ordered Hf₀.₅Zr₀.₅O₂ (space group No. 2), Br at the O position, ordered alloy, Wyckoff position 2i with 1 Hf, 2 Zr and 1 O neighbors at an average distance of 2.20 Å by r2SCAN with HSE06 band edges (remark: a further charge may be stable; this method missed its lab check) → highest thermodynamically stable charge state 3 e